First-principles data

PdPt9Sb2Se6 (P1) by r2SCAN => theoretical density 12.23 g/cc, cohesive energy of the solid 4.55 eV/atom, density of states at the Fermi level 0.345 per eV per atom
Pt2Cu (P-3m1) by optB86b-vdW => theoretical density 17.57 g/cc, decomposition energy (negative if stable) 30 meV per atom, density of states at the Fermi level 1.06 per eV per atom
P2 S1 Si2 (Cmc21) by r2SCAN+rVV10 => theoretical density 2.50 g/cc, decomposition energy (negative if stable) 29 meV per atom, cohesive energy of the solid 4.28 eV/atom
Al1 Bi2 K2 Na1 (Ibam) by r2SCAN+rVV10 => theoretical density 4.50 g/cc, cohesive energy of the solid 2.46 eV/atom
Bi2 Ca1 K2 (P4/mbm) by r2SCAN+rVV10 => theoretical density 4.61 g/cc, decomposition energy (negative if stable) 119 meV per atom, cohesive energy of the solid 2.43 eV/atom
Hf6WO6N6 (R-3) by r2SCAN => theoretical density 10.80 g/cc, cohesive energy of the solid 7.40 eV/atom
Bi1 Li1 O3 (R3c) by r2SCAN => theoretical density 7.57 g/cc, cohesive energy of the solid 3.78 eV/atom
Be2 Ga1 Ni2 (I4/mmm) by r2SCAN => theoretical density 6.87 g/cc, decomposition energy (negative if stable) 87 meV per atom, cohesive energy of the solid 4.27 eV/atom, density of states at the Fermi level 0.39 per eV per atom
Ge1 Hf1 Ir4 Sb3 Ti3 (P-42m) by r2SCAN => theoretical density 11.00 g/cc, decomposition energy (negative if stable) 43 meV per atom, cohesive energy of the solid 5.92 eV/atom, density of states at the Fermi level 0.71 per eV per atom
MgZn2-type ScTc2 by r2SCAN => theoretical density 7.95 g/cc, decomposition energy (negative if stable) -111 meV per atom, cohesive energy of the solid 5.84 eV/atom, density of states at the Fermi level 1.04 per eV per atom
Al3 Ge1 Ni5 Zn1 (R3m) by r2SCAN => theoretical density 7.23 g/cc, decomposition energy (negative if stable) 26 meV per atom, cohesive energy of the solid 4.42 eV/atom, density of states at the Fermi level 0.40 per eV per atom
Os2 Ru2 Sn2 Ta1 Y1 (P-4m2) by r2SCAN => theoretical density 13.36 g/cc, decomposition energy (negative if stable) 119 meV per atom, cohesive energy of the solid 6.22 eV/atom